Relaxed structures from a DFT study of F on S's site beside a vacancy of S in the same plane in free-standing monolayer 2H-WS2

They can include metastable forms and reference structures, such as a clean host or a free molecule. Learned potentials proposed many of the starting structures, and made any amorphous part.

A slab (FS70W36, charge +2, net moment 1 μB), relaxed in r2SCAN+rVV10:
107
Lattice="19.0199 0 0 -9.5099 16.4717 0 0 0 19" pbc="T T F"
S -1.614 4.577 7.812
S -0.022 1.82 7.899
S 15.873 1.856 7.926
S 1.586 4.583 7.935
S 6.34 1.844 8.031
S 9.513 1.841 8.042
S 12.687 1.84 8.016
S 3.176 1.853 7.964
S 4.747 4.588 8.04
S 11.09 4.584 8.042
S 14.261 4.597 7.962
S -3.193 7.308 7.954
S 0.014 7.298 7.951
S 3.176 7.31 8.038
S 12.665 7.322 8.03
S -4.765 10.061 8.022
S -1.583 10.068 8.001
S 1.595 10.057 8.032
S -6.348 12.803 8.026
S -3.171 12.813 8.02
S 0.01 12.815 8.03
S 3.183 12.811 8.048
S 6.344 12.804 8.049
S 9.504 12.797 8.039
S -7.943 15.533 7.973
S 7.936 15.533 7.982
S -4.756 15.559 8.008
S -1.58 15.564 8.029
S 1.597 15.564 8.036
S 4.776 15.566 8.025
S 7.919 4.584 8.06
S 6.336 7.319 8.068
S 9.5 7.321 8.064
S 4.759 10.058 8.063
S 7.92 10.058 8.067
S 11.084 10.06 8.05
W -1.577 2.837 9.401
W -0.09 5.421 9.445
W -0.005 0.012 9.491
W 3.137 0.019 9.537
W 15.904 0.049 9.545
W 1.544 2.745 9.463
W 14.319 2.772 9.533
W -3.104 5.451 9.461
W -1.587 8.193 9.518
W 6.331 0.007 9.581
W 9.516 0.007 9.595
W 12.705 0.018 9.584
W 4.729 2.748 9.581
W 7.92 2.747 9.606
W 11.114 2.753 9.594
W 3.123 5.47 9.584
W 6.325 5.487 9.622
W 9.512 5.49 9.62
W 12.702 5.491 9.582
W 1.568 8.204 9.573
W 4.741 8.224 9.621
W 7.92 8.231 9.632
W 11.099 8.232 9.613
W 14.273 8.217 9.569
W -3.169 10.971 9.572
W -0.003 10.969 9.578
W 3.167 10.975 9.609
W 6.341 10.983 9.624
W 9.509 10.981 9.617
W 12.68 10.977 9.596
W -7.93 13.736 9.583
W -4.764 13.731 9.577
W -1.586 13.727 9.584
W 1.594 13.732 9.597
W 4.77 13.743 9.602
W 7.931 13.74 9.596
F -0.031 1.886 10.692
S 3.078 1.847 11.09
S 6.313 1.828 11.149
S 12.743 1.859 11.128
S 15.992 1.959 11.064
S 1.416 4.501 11.061
S 14.38 4.58 11.085
S -3.117 7.231 11.073
S -0.063 7.201 11.067
S -4.738 10.046 11.139
S -1.587 10.016 11.113
S 1.561 10.034 11.144
S -6.342 12.823 11.146
S -3.175 12.806 11.136
S -0.003 12.802 11.144
S -7.96 15.613 11.102
S -4.791 15.577 11.121
S -1.593 15.559 11.145
S 1.606 15.571 11.15
S 4.809 15.61 11.132
S 7.965 15.625 11.113
S 9.523 1.833 11.158
S 4.704 4.561 11.157
S 7.919 4.568 11.177
S 11.129 4.574 11.16
S 3.126 7.289 11.155
S 6.324 7.311 11.188
S 9.518 7.316 11.183
S 12.708 7.31 11.151
S 4.742 10.062 11.179
S 7.925 10.07 11.187
S 11.106 10.068 11.171
S 3.177 12.822 11.161
S 6.349 12.835 11.169
S 9.516 12.831 11.161

A slab (FS70W36, charge +1), relaxed in r2SCAN+rVV10:
107
Lattice="19.0199 0 0 -9.5099 16.4717 0 0 0 19" pbc="T T F"
S -1.614 4.578 7.814
S -0.023 1.82 7.902
S 15.873 1.857 7.927
S 1.587 4.584 7.935
S 0.014 7.3 7.949
S 6.341 1.844 8.028
S 9.513 1.841 8.038
S 12.686 1.841 8.013
S 3.177 1.854 7.963
S 4.748 4.589 8.036
S 11.091 4.585 8.036
S 14.26 4.598 7.96
S -3.193 7.309 7.951
S 3.176 7.311 8.033
S 12.665 7.323 8.025
S -4.764 10.062 8.017
S -1.583 10.07 7.996
S 1.595 10.058 8.025
S 11.085 10.061 8.045
S -6.347 12.803 8.023
S -3.17 12.813 8.017
S 0.01 12.815 8.026
S 3.182 12.811 8.042
S 6.343 12.804 8.045
S 9.504 12.797 8.036
S -7.942 15.533 7.972
S 7.936 15.533 7.981
S -4.755 15.559 8.006
S -1.579 15.564 8.026
S 1.597 15.563 8.032
S 4.775 15.566 8.021
S 7.92 4.585 8.054
S 6.337 7.32 8.061
S 9.501 7.321 8.058
S 4.758 10.059 8.056
S 7.92 10.059 8.06
W -1.577 2.839 9.403
W -0.089 5.422 9.445
W -0.005 0.01 9.492
W 3.138 0.019 9.536
W 15.903 0.048 9.544
W 1.545 2.746 9.463
W 14.318 2.772 9.532
W -3.105 5.452 9.46
W -1.586 8.195 9.517
W 6.332 0.007 9.58
W 9.517 0.006 9.593
W 12.705 0.018 9.582
W 4.731 2.749 9.579
W 7.922 2.749 9.604
W 11.113 2.755 9.592
W 3.125 5.473 9.581
W 6.325 5.488 9.618
W 9.513 5.49 9.616
W 12.702 5.494 9.579
W 1.569 8.205 9.57
W 4.743 8.225 9.617
W 7.92 8.233 9.627
W 11.097 8.233 9.609
W 14.273 8.217 9.567
W -6.339 10.977 9.593
W -3.17 10.971 9.571
W -0.001 10.969 9.576
W 3.167 10.976 9.605
W 6.34 10.982 9.62
W 9.509 10.98 9.614
W -7.93 13.735 9.581
W -4.762 13.729 9.576
W -1.585 13.727 9.582
W 1.593 13.731 9.595
W 4.77 13.742 9.599
W 7.931 13.739 9.594
F -0.029 1.886 10.695
S 3.081 1.848 11.09
S 6.315 1.83 11.149
S 12.741 1.859 11.127
S 15.991 1.958 11.065
S 1.419 4.503 11.062
S 14.378 4.581 11.086
S -3.119 7.233 11.073
S -0.061 7.205 11.067
S -4.738 10.045 11.139
S -1.587 10.017 11.112
S 1.563 10.035 11.145
S -6.341 12.822 11.146
S -3.174 12.805 11.136
S -0.002 12.802 11.144
S -7.959 15.611 11.103
S -4.789 15.576 11.121
S -1.591 15.559 11.145
S 1.606 15.57 11.15
S 4.807 15.608 11.133
S 7.963 15.623 11.113
S 9.523 1.834 11.157
S 4.706 4.563 11.156
S 7.92 4.57 11.176
S 11.129 4.576 11.16
S 3.128 7.292 11.155
S 6.325 7.313 11.186
S 9.518 7.317 11.182
S 12.707 7.312 11.151
S 4.742 10.063 11.177
S 7.925 10.07 11.186
S 11.106 10.067 11.17
S 3.176 12.821 11.161
S 6.348 12.833 11.168
S 9.515 12.829 11.16

A slab (FS70W36, net moment 1 μB), relaxed in r2SCAN+rVV10:
107
Lattice="19.0199 0 0 -9.5099 16.4717 0 0 0 19" pbc="T T F"
S -1.598 4.57 7.813
S -0.026 1.841 7.909
S 15.849 1.837 7.915
S 1.621 4.586 7.907
S 0.014 7.331 7.925
S 6.341 1.841 8.029
S 9.507 1.839 8.04
S 12.671 1.834 8.009
S 3.175 1.852 7.962
S 4.762 4.588 8.027
S 11.096 4.584 8.042
S 14.266 4.593 7.972
S -3.186 7.294 7.967
S 3.186 7.321 8.018
S 12.673 7.32 8.037
S -4.762 10.057 8.028
S -1.588 10.073 7.997
S 1.595 10.071 8.016
S -6.348 12.804 8.034
S -3.175 12.813 8.024
S 0.003 12.817 8.026
S 3.179 12.814 8.04
S 6.345 12.808 8.046
S 9.506 12.8 8.044
S -7.948 15.542 7.982
S 7.935 15.539 7.987
S -4.76 15.56 8.014
S -1.586 15.563 8.03
S 1.587 15.561 8.031
S 4.766 15.56 8.02
S 7.927 4.584 8.055
S 6.346 7.323 8.058
S 9.51 7.321 8.064
S 4.763 10.066 8.051
S 7.927 10.062 8.064
S 11.091 10.06 8.056
W 1.546 2.783 9.441
W 17.368 2.823 9.41
W -0.04 5.447 9.399
W -0.013 0.025 9.495
W 3.133 0.022 9.542
W 15.887 0.041 9.545
W 14.301 2.753 9.531
W -3.084 5.415 9.478
W -1.581 8.198 9.515
W 6.328 0.009 9.584
W 9.511 0.004 9.595
W 12.694 0.013 9.581
W 7.919 2.748 9.606
W 11.107 2.75 9.594
W 4.733 2.75 9.574
W 3.137 5.48 9.562
W 6.331 5.489 9.614
W 9.518 5.488 9.62
W 12.708 5.488 9.587
W -4.739 8.211 9.576
W 1.573 8.215 9.551
W 4.748 8.23 9.608
W 7.925 8.234 9.629
W 11.104 8.231 9.618
W -6.335 10.977 9.604
W -3.168 10.971 9.578
W -0.001 10.971 9.573
W 3.167 10.979 9.6
W 6.342 10.985 9.619
W 9.512 10.982 9.621
W -7.932 13.741 9.59
W -4.764 13.732 9.585
W -1.589 13.727 9.587
W 1.588 13.73 9.594
W 4.765 13.74 9.599
W 7.929 13.743 9.597
F -0.083 1.883 10.693
S -0.046 7.203 11.049
S 12.726 1.85 11.128
S 3.066 1.866 11.077
S 15.951 1.94 11.088
S 1.43 4.528 11.057
S 4.707 4.567 11.148
S 14.381 4.56 11.097
S -3.103 7.216 11.078
S 3.13 7.297 11.138
S -4.732 10.041 11.149
S -1.582 10.016 11.112
S 1.565 10.034 11.137
S -3.175 12.806 11.144
S -0.004 12.8 11.144
S -7.966 15.622 11.108
S -4.794 15.582 11.128
S -1.595 15.559 11.149
S 4.796 15.602 11.133
S 7.956 15.628 11.116
S 6.31 1.833 11.151
S 9.517 1.832 11.159
S 7.92 4.571 11.176
S 11.13 4.571 11.164
S 6.325 7.315 11.181
S 9.52 7.316 11.186
S 12.715 7.306 11.16
S 4.742 10.064 11.172
S 7.925 10.071 11.187
S 11.108 10.067 11.178
S -6.343 12.825 11.154
S 3.172 12.819 11.158
S 6.346 12.835 11.168
S 9.513 12.833 11.166
S 1.599 15.567 11.15

A slab (FS70W36, net moment 1 μB), relaxed in r2SCAN+rVV10:
107
Lattice="19.0199 0 0 -9.5099 16.4717 0 0 0 19" pbc="T T F"
S -1.599 4.578 7.832
S -3.186 7.307 7.946
S 0.015 7.312 7.939
S -7.879 15.506 7.909
S 7.888 15.515 7.923
S -0.032 1.82 7.965
S 6.323 1.847 8.036
S 9.508 1.842 8.038
S 12.69 1.842 8.015
S 3.14 1.867 7.998
S 15.891 1.87 7.957
S 1.582 4.581 7.954
S 4.743 4.579 8.035
S 7.917 4.578 8.048
S 11.096 4.58 8.032
S 14.271 4.594 7.967
S 3.174 7.318 8.015
S 6.335 7.312 8.043
S 9.504 7.312 8.04
S 12.673 7.315 8.015
S -4.755 10.054 8.001
S -1.581 10.076 7.982
S 1.593 10.066 8.008
S 4.754 10.06 8.03
S 7.918 10.051 8.03
S 11.093 10.05 8.018
S -6.326 12.787 7.993
S -3.163 12.816 8.003
S 0.009 12.822 8.014
S 3.176 12.817 8.023
S 6.329 12.795 8.011
S 9.506 12.786 7.996
S -4.748 15.566 8.002
S -1.581 15.57 8.023
S 1.594 15.569 8.027
S 4.768 15.573 8.014
W -0.081 5.455 9.449
W 9.524 16.391 9.4
W 3.139 0.008 9.532
W 15.899 0.039 9.539
W 1.512 2.77 9.524
W 14.317 2.77 9.542
W -1.567 2.869 9.463
W -3.093 5.462 9.465
W -1.584 8.208 9.508
W -7.916 13.719 9.535
W 7.922 13.729 9.546
W 6.331 0.006 9.581
W 9.515 0.007 9.591
W 12.702 0.017 9.579
W 4.714 2.749 9.593
W 7.915 2.749 9.603
W 11.111 2.754 9.59
W 3.134 5.493 9.575
W 6.323 5.487 9.608
W 9.514 5.487 9.605
W 12.705 5.492 9.575
W -4.743 8.216 9.557
W 1.571 8.219 9.556
W 4.744 8.232 9.595
W 7.921 8.231 9.603
W 11.1 8.229 9.589
W -6.333 10.97 9.57
W -3.166 10.973 9.556
W 0 10.976 9.561
W 3.167 10.981 9.584
W 6.338 10.98 9.59
W 9.511 10.973 9.577
W -4.758 13.725 9.559
W -1.584 13.729 9.574
W 1.592 13.734 9.583
W 4.768 13.738 9.578
F -0.119 2.297 10.86
S 3.063 1.832 11.109
S 12.735 1.855 11.128
S 15.967 1.93 11.078
S 1.452 4.571 11.073
S 14.381 4.586 11.088
S -3.113 7.245 11.072
S -0.057 7.237 11.066
S 3.136 7.315 11.141
S 12.706 7.315 11.14
S -4.737 10.046 11.124
S -1.585 10.029 11.101
S 1.567 10.047 11.129
S 11.104 10.068 11.142
S -6.344 12.815 11.12
S -3.174 12.805 11.124
S -0.001 12.804 11.133
S 3.179 12.821 11.143
S 6.355 12.831 11.138
S 9.515 12.825 11.112
S -7.969 15.592 11.068
S -4.79 15.565 11.114
S -1.591 15.557 11.143
S 1.604 15.568 11.145
S 4.806 15.595 11.121
S 7.989 15.619 11.07
S 6.308 1.83 11.152
S 9.519 1.835 11.155
S 4.706 4.573 11.156
S 7.919 4.574 11.168
S 11.128 4.578 11.154
S 6.326 7.32 11.166
S 9.517 7.32 11.162
S 4.747 10.069 11.153
S 7.927 10.072 11.154

A slab (FS70W36, charge +1), relaxed in HSE06:
107
Lattice="18.9535 0 0 -9.4768 16.4142 0 0 0 19" pbc="T T F"
S -1.609 4.562 7.823
S -0.025 1.813 7.908
S 15.819 1.851 7.931
S 1.582 4.569 7.937
S 3.165 1.848 7.965
S 6.32 1.837 8.028
S 9.479 1.834 8.038
S 12.64 1.834 8.013
S 4.732 4.574 8.035
S 11.052 4.569 8.037
S 14.21 4.584 7.961
S -3.183 7.283 7.953
S 0.015 7.273 7.951
S 3.165 7.287 8.033
S 12.62 7.298 8.026
S -4.748 10.027 8.018
S -1.578 10.035 7.997
S 1.589 10.024 8.026
S 11.046 10.026 8.046
S -6.325 12.758 8.023
S -3.159 12.768 8.017
S 0.009 12.77 8.027
S 3.17 12.767 8.043
S 6.32 12.759 8.046
S 9.47 12.752 8.036
S -7.916 15.479 7.974
S -4.738 15.505 8.007
S -1.574 15.51 8.027
S 1.59 15.509 8.033
S 4.758 15.511 8.023
S 7.908 15.479 7.984
S 7.892 4.569 8.054
S 6.314 7.295 8.061
S 9.467 7.296 8.058
S 4.741 10.025 8.056
S 7.891 10.024 8.061
W -1.573 2.828 9.406
W -0.085 5.406 9.444
W -0.005 0.009 9.492
W 3.128 0.018 9.534
W 15.846 0.047 9.543
W 1.541 2.736 9.463
W 14.266 2.762 9.528
W -3.097 5.435 9.458
W -1.581 8.167 9.513
W 6.31 0.007 9.576
W 9.484 0.006 9.589
W 12.659 0.018 9.579
W 4.715 2.74 9.574
W 7.894 2.74 9.599
W 11.073 2.745 9.588
W 3.115 5.456 9.576
W 6.303 5.469 9.613
W 9.48 5.471 9.612
W 12.657 5.475 9.575
W 1.564 8.177 9.566
W 4.726 8.197 9.612
W 7.892 8.205 9.623
W 11.058 8.204 9.605
W 14.222 8.189 9.564
W -6.317 10.939 9.59
W -3.159 10.933 9.567
W -0.001 10.931 9.572
W 3.155 10.938 9.602
W 6.317 10.944 9.616
W 9.475 10.942 9.61
W -7.902 13.686 9.577
W -4.745 13.681 9.572
W -1.579 13.679 9.579
W 1.587 13.683 9.591
W 4.753 13.694 9.596
W 7.902 13.691 9.59
F -0.028 1.88 10.691
S 3.075 1.841 11.082
S 6.294 1.824 11.14
S 9.49 1.828 11.149
S 12.694 1.853 11.118
S 15.925 1.948 11.06
S 1.422 4.493 11.055
S 4.691 4.548 11.147
S 14.324 4.565 11.079
S -3.109 7.21 11.067
S -0.061 7.183 11.061
S 3.118 7.268 11.146
S 12.661 7.286 11.143
S -4.722 10.01 11.131
S -1.582 9.982 11.104
S 1.557 10.001 11.137
S -6.319 12.776 11.137
S -3.163 12.76 11.128
S -0.003 12.757 11.136
S -4.772 15.521 11.113
S -1.586 15.505 11.137
S 1.599 15.516 11.142
S -7.929 15.552 11.096
S 4.789 15.553 11.125
S 7.933 15.564 11.108
S 7.892 4.555 11.167
S 11.089 4.56 11.151
S 6.303 7.288 11.177
S 9.484 7.292 11.173
S 4.726 10.028 11.169
S 7.897 10.035 11.177
S 11.066 10.032 11.162
S 3.164 12.776 11.153
S 6.325 12.787 11.16
S 9.482 12.783 11.152

A slab (FS70W36, net moment 1 μB), relaxed in HSE06:
107
Lattice="18.9535 0 0 -9.4768 16.4142 0 0 0 19" pbc="T T F"
S -1.594 4.562 7.838
S -3.176 7.279 7.946
S 0.017 7.287 7.937
S -7.846 15.453 7.905
S 7.854 15.457 7.914
S -0.032 1.818 7.961
S 6.302 1.841 8.039
S 9.473 1.837 8.04
S 12.642 1.836 8.013
S 3.129 1.864 8.001
S 15.836 1.863 7.952
S 1.578 4.566 7.956
S 4.728 4.564 8.037
S 11.056 4.565 8.033
S 14.221 4.58 7.966
S 3.164 7.293 8.016
S 6.313 7.286 8.044
S 9.471 7.286 8.041
S 12.628 7.289 8.015
S -4.738 10.018 7.999
S -1.576 10.041 7.981
S 1.587 10.031 8.006
S 4.736 10.024 8.029
S 7.89 10.014 8.028
S 11.055 10.014 8.016
S -6.302 12.742 7.989
S 6.303 12.748 8.005
S 9.473 12.74 7.99
S -3.153 12.772 8.002
S 0.007 12.778 8.013
S 3.162 12.772 8.021
S -4.731 15.514 8.003
S -1.577 15.517 8.024
S 1.585 15.515 8.025
S 4.747 15.518 8.009
S 7.89 4.563 8.051
W -0.077 5.441 9.445
W 9.485 16.329 9.386
W 3.128 0.011 9.528
W 15.839 0.038 9.528
W 1.506 2.765 9.524
W 14.265 2.76 9.533
W -1.563 2.854 9.457
W -3.085 5.443 9.462
W -1.579 8.179 9.502
W -3.156 10.935 9.55
W -7.888 13.67 9.524
W 7.892 13.679 9.533
W 6.308 0.007 9.578
W 9.481 0.007 9.587
W 12.655 0.016 9.571
W 4.699 2.741 9.591
W 7.888 2.74 9.602
W 11.072 2.744 9.586
W 3.125 5.475 9.571
W 6.302 5.469 9.606
W 9.481 5.469 9.603
W 12.661 5.473 9.571
W -4.726 8.188 9.552
W 1.566 8.192 9.551
W 4.728 8.204 9.59
W 7.893 8.202 9.599
W 11.062 8.201 9.585
W -6.311 10.932 9.562
W 0 10.938 9.555
W 3.155 10.943 9.578
W 6.315 10.942 9.582
W 9.477 10.935 9.569
W -4.742 13.677 9.553
W -1.58 13.682 9.569
W 1.585 13.686 9.577
W 4.749 13.689 9.569
F -0.114 2.301 10.855
S 3.056 1.826 11.101
S 6.287 1.823 11.145
S 9.487 1.829 11.147
S 12.69 1.848 11.117
S 15.904 1.918 11.064
S 1.451 4.563 11.066
S 4.691 4.559 11.149
S 11.089 4.562 11.146
S 14.329 4.568 11.079
S -3.102 7.222 11.063
S -0.057 7.215 11.057
S 3.125 7.292 11.132
S 12.662 7.29 11.13
S -4.721 10.012 11.112
S -1.58 9.993 11.089
S 1.561 10.013 11.119
S 4.73 10.035 11.142
S 7.9 10.039 11.142
S 11.064 10.035 11.131
S -6.324 12.77 11.107
S -3.165 12.759 11.113
S -0.002 12.759 11.122
S 3.168 12.776 11.131
S 6.332 12.786 11.123
S 9.481 12.782 11.096
S -7.946 15.534 11.051
S -4.775 15.51 11.105
S -1.586 15.502 11.134
S 1.599 15.513 11.134
S 4.788 15.539 11.107
S 7.957 15.559 11.053
S 7.892 4.559 11.162
S 6.305 7.297 11.158
S 9.484 7.297 11.154

A slab (FS70W36, charge -1), relaxed in r2SCAN+rVV10:
107
Lattice="19.0199 0 0 -9.5099 16.4717 0 0 0 19" pbc="T T F"
S -1.597 4.548 7.826
S 1.672 4.636 7.819
S 3.192 1.837 7.917
S 0.006 7.328 7.909
S 6.353 1.831 8
S 9.51 1.83 8.024
S 12.669 1.823 8.002
S 15.865 1.836 7.954
S -0.05 1.865 7.956
S 4.791 4.591 7.984
S 7.942 4.582 8.032
S 11.102 4.581 8.032
S 14.262 4.582 7.973
S -3.183 7.281 7.973
S 3.201 7.347 7.98
S 6.36 7.333 8.034
S 12.679 7.32 8.037
S -4.761 10.055 8.033
S -1.592 10.06 7.998
S 1.593 10.075 8
S 4.769 10.079 8.037
S -6.355 12.81 8.044
S -3.18 12.806 8.026
S -0.002 12.81 8.021
S 3.177 12.815 8.035
S 6.347 12.817 8.049
S -7.971 15.557 8.004
S -4.768 15.553 8.01
S -1.588 15.552 8.02
S 1.584 15.553 8.025
S 4.765 15.56 8.026
S 7.932 15.553 8.015
S 9.519 7.326 8.054
S 7.934 10.073 8.06
S 11.095 10.066 8.059
S 9.506 12.811 8.055
W 1.573 2.862 9.345
W 0.039 5.388 9.342
W 3.129 0.026 9.537
W 18.988 0.04 9.538
W 14.282 2.743 9.536
W 4.744 2.751 9.53
W 17.346 2.847 9.487
W -3.099 5.379 9.483
W 3.167 5.495 9.509
W -1.583 8.182 9.511
W 1.58 8.213 9.522
W 6.328 0.008 9.569
W 12.685 0.006 9.58
W 15.871 0.034 9.568
W 7.921 2.744 9.583
W 11.102 2.744 9.583
W 6.344 5.493 9.582
W 9.523 5.487 9.605
W 12.706 5.483 9.584
W -4.737 8.205 9.577
W 4.758 8.237 9.583
W 7.931 8.237 9.615
W 11.107 8.231 9.615
W -6.333 10.978 9.61
W -3.167 10.965 9.581
W -0.001 10.963 9.566
W 3.164 10.976 9.588
W 6.343 10.989 9.614
W 9.515 10.987 9.624
W -4.763 13.733 9.587
W -1.591 13.722 9.583
W 1.583 13.724 9.588
W 4.758 13.738 9.601
W 7.924 13.745 9.609
W -7.936 13.751 9.603
W -0.003 16.47 9.584
F -0.253 1.786 10.796
S 3.042 1.902 11.019
S 1.484 4.529 11.038
S -0.023 7.152 11.002
S 6.303 1.839 11.126
S 9.509 1.829 11.144
S 12.705 1.841 11.127
S 15.901 1.934 11.123
S 14.365 4.546 11.106
S 4.718 4.568 11.104
S -3.102 7.196 11.077
S 3.14 7.295 11.103
S -1.576 10 11.108
S 1.566 10.018 11.122
S -3.173 12.803 11.145
S -0.007 12.792 11.139
S -7.959 15.635 11.124
S -4.793 15.592 11.119
S -1.6 15.559 11.139
S 1.587 15.559 11.145
S 4.775 15.591 11.144
S 7.938 15.615 11.142
S 7.92 4.569 11.153
S 11.125 4.566 11.155
S 6.328 7.313 11.158
S 9.519 7.313 11.175
S 12.714 7.302 11.158
S -4.73 10.036 11.152
S 4.742 10.06 11.157
S 7.924 10.069 11.181
S 11.109 10.065 11.179
S -6.341 12.829 11.16
S 3.164 12.809 11.153
S 6.338 12.829 11.171
S 9.511 12.834 11.175

A slab (FS70W36, charge -1, net moment 2 μB), relaxed in r2SCAN+rVV10:
107
Lattice="19.0199 0 0 -9.5099 16.4717 0 0 0 19" pbc="T T F"
S -1.624 4.555 7.833
S -0.006 1.811 7.915
S 3.216 1.821 7.907
S 1.606 4.624 7.869
S 14.241 4.577 7.946
S -3.191 7.338 7.93
S -0.004 7.303 7.942
S 6.361 1.832 7.998
S 9.522 1.833 8.023
S 12.695 1.835 8.01
S 15.894 1.858 7.964
S 4.759 4.589 7.998
S 7.927 4.58 8.028
S 11.091 4.579 8.018
S 3.173 7.326 8.006
S 6.337 7.324 8.035
S 9.503 7.322 8.036
S 12.666 7.326 8.008
S -4.764 10.073 8.009
S -1.584 10.072 7.992
S 1.588 10.061 8.013
S 4.754 10.066 8.04
S 7.92 10.066 8.045
S 11.087 10.069 8.034
S -6.35 12.812 8.023
S -3.169 12.813 8.013
S 0.009 12.814 8.021
S 3.18 12.814 8.037
S 6.341 12.811 8.041
S 9.504 12.807 8.035
S -7.956 15.542 7.988
S 7.936 15.546 8.003
S -4.752 15.55 7.998
S -1.573 15.557 8.016
S 1.6 15.561 8.028
S 4.776 15.568 8.023
W -1.504 2.827 9.446
W 1.592 2.792 9.36
W -0.048 5.371 9.42
W -3.141 5.482 9.429
W -0.01 0.019 9.533
W 3.144 0.014 9.526
W 4.749 2.742 9.533
W 14.309 2.777 9.534
W 3.133 5.477 9.538
W -4.747 8.225 9.55
W -1.597 8.2 9.51
W 1.565 8.204 9.548
W 6.338 0.005 9.563
W 9.519 0.004 9.583
W 12.702 0.015 9.582
W 15.891 0.037 9.558
W 7.927 2.744 9.581
W 11.113 2.75 9.579
W 6.329 5.486 9.584
W 9.514 5.488 9.592
W 12.697 5.492 9.558
W 4.741 8.226 9.592
W 7.919 8.233 9.603
W 11.096 8.235 9.589
W -6.339 10.982 9.586
W -3.169 10.975 9.566
W -0.002 10.97 9.569
W 3.161 10.974 9.593
W 6.336 10.982 9.606
W 9.508 10.983 9.603
W -7.931 13.74 9.586
W -4.757 13.73 9.573
W -1.583 13.726 9.577
W 1.591 13.73 9.59
W 4.764 13.742 9.597
W 7.928 13.737 9.595
F -0.163 1.714 10.844
S 3.069 1.869 11.032
S -0.057 7.173 11.038
S 6.315 1.833 11.124
S 9.522 1.835 11.143
S 12.734 1.859 11.123
S 15.99 1.959 11.069
S 1.438 4.473 11.051
S 4.709 4.557 11.113
S 7.918 4.57 11.148
S 11.125 4.577 11.141
S 14.369 4.596 11.079
S -3.128 7.238 11.069
S 3.126 7.284 11.126
S 12.704 7.312 11.129
S -4.74 10.045 11.131
S -1.586 10.016 11.106
S 1.56 10.025 11.133
S -6.338 12.823 11.143
S -3.171 12.806 11.134
S -0.003 12.8 11.139
S -7.942 15.612 11.114
S -4.782 15.582 11.111
S -1.591 15.561 11.135
S 1.6 15.568 11.146
S 4.794 15.601 11.141
S 7.945 15.601 11.13
S 6.323 7.308 11.157
S 9.515 7.316 11.157
S 4.739 10.056 11.159
S 7.922 10.065 11.167
S 11.104 10.065 11.156
S 3.171 12.814 11.154
S 6.342 12.824 11.162
S 9.514 12.825 11.158

A slab (FS70W36, charge -1, net moment 2 μB), relaxed in HSE06:
107
Lattice="18.9535 0 0 -9.4768 16.4142 0 0 0 19" pbc="T T F"
S -1.621 4.533 7.835
S -0.005 1.801 7.916
S 3.218 1.806 7.895
S 1.595 4.624 7.86
S 14.188 4.56 7.942
S -3.182 7.319 7.927
S -0.004 7.278 7.943
S 6.344 1.824 7.995
S 9.489 1.827 8.022
S 12.649 1.827 8.007
S 15.839 1.85 7.966
S 4.746 4.577 7.992
S 7.901 4.567 8.027
S 11.051 4.565 8.017
S 3.165 7.308 8.004
S 6.317 7.303 8.037
S 9.469 7.301 8.04
S 12.62 7.304 8.009
S -4.749 10.041 8.012
S -1.579 10.04 7.993
S 1.583 10.028 8.015
S 4.739 10.033 8.045
S 11.047 10.036 8.04
S -6.329 12.768 8.028
S -3.158 12.769 8.016
S 0.009 12.77 8.023
S 3.168 12.768 8.04
S 6.319 12.766 8.046
S 9.471 12.762 8.042
S -7.933 15.487 7.995
S -4.735 15.493 7.999
S -1.567 15.502 8.016
S 1.594 15.505 8.028
S 4.757 15.51 8.024
S 7.91 15.49 8.009
S 7.892 10.033 8.052
W 1.605 2.783 9.339
W -1.494 2.809 9.444
W -0.054 5.355 9.416
W -3.131 5.47 9.418
W -0.014 0.022 9.539
W 3.136 0.013 9.521
W 4.735 2.734 9.521
W 14.255 2.767 9.526
W 3.124 5.463 9.526
W -4.731 8.199 9.546
W -1.59 8.173 9.505
W 1.561 8.177 9.544
W 6.317 0.006 9.558
W 9.485 0.004 9.579
W 12.657 0.015 9.577
W 15.832 0.033 9.555
W 7.901 2.736 9.574
W 11.074 2.741 9.573
W 6.308 5.47 9.578
W 9.481 5.471 9.589
W 12.651 5.475 9.552
W 4.726 8.199 9.59
W 7.892 8.206 9.604
W 11.057 8.208 9.589
W -6.318 10.945 9.587
W -3.158 10.938 9.564
W -0.002 10.932 9.567
W 3.15 10.936 9.593
W 6.313 10.945 9.608
W 9.475 10.946 9.606
W -7.904 13.693 9.587
W -4.74 13.683 9.571
W -1.578 13.679 9.575
W 1.585 13.682 9.588
W 4.746 13.693 9.596
W 7.899 13.687 9.596
F -0.205 1.701 10.854
S 3.066 1.866 11.017
S 1.443 4.457 11.027
S -0.057 7.15 11.03
S 6.293 1.83 11.111
S 9.488 1.83 11.132
S 12.688 1.854 11.112
S 15.92 1.947 11.057
S 4.692 4.542 11.097
S 7.89 4.554 11.138
S 11.087 4.562 11.131
S 14.319 4.583 11.064
S -3.117 7.215 11.059
S 3.115 7.258 11.116
S 12.661 7.286 11.121
S -4.723 10.01 11.124
S -1.58 9.981 11.098
S 1.555 9.99 11.126
S -6.315 12.779 11.139
S -3.159 12.762 11.127
S -0.003 12.756 11.133
S 3.159 12.77 11.149
S -4.763 15.529 11.102
S -1.586 15.509 11.127
S 1.594 15.515 11.137
S 4.774 15.546 11.133
S 7.911 15.543 11.126
S -7.911 15.56 11.109
S 6.301 7.281 11.15
S 9.483 7.29 11.152
S 4.722 10.021 11.155
S 7.894 10.03 11.165
S 11.066 10.03 11.153
S 6.318 12.78 11.158
S 9.48 12.781 11.156
